Calculations on tetragonal ordered TaTiGe0.5Si0.5 (P4mm) with SCAN (remark: doubtful: it includes the strain energy of another functional's geometry) yield a formation energy of -0.51 eV per atom.

Calculations on BaGa2 (I41/amd) with r²SCAN-L yield a formation energy of -0.49 eV per atom.

Calculations on SnMoS4 (Cm) with DFT-r2SCAN (remark: doubtful: it includes the strain energy of another functional's geometry) yield a formation energy of -0.40 eV per atom.

With DFT-PBEsol, we obtain for monoclinic HfZrSb (C2/c) a formation energy of -0.60 eV per atom.

Calculations on tetragonal CaMgPd2Zn (I-4m2) with DFT-r2SCAN yield a formation energy of -0.58 eV per atom.

Calculations on rhombohedral Al5P3BiSb (R3m) with DFT-HSE06 yield a formation energy of -0.40 eV per atom.

Calculations on trigonal Zr2Ru (P-3m1) with DFT-PBEsol yield a formation energy of -0.30 eV per atom.

With r²SCAN+D3(BJ), we obtain for orthorhombic RbKNaTiOF5 (Imm2) a formation energy of -3.34 eV per atom.